Computed values

r2SCAN+rVV10 gives a shorted capacitor of tetragonal (P4mm) KNbO3 (001) between Au(001) electrodes (16 cation planes thick, ending in NbO2 below and KO above, fcc Au strained to fit the film, abrupt single-domain model, polarized toward the top interface, planes counted from the interface that the polarization points away from) (remark: not checked against measurements) a layer-projected DOS at the Fermi energy, cation layer 13 of 0.0010 per eV per cation, a layer-projected DOS at the Fermi energy, cation layer 14 of 3.9e-05 per eV per cation, a layer-projected DOS at the Fermi energy, cation layer 15 of 0.013 per eV per cation and a layer-projected DOS at the Fermi energy, cation layer 16 of 0.015 per eV per cation.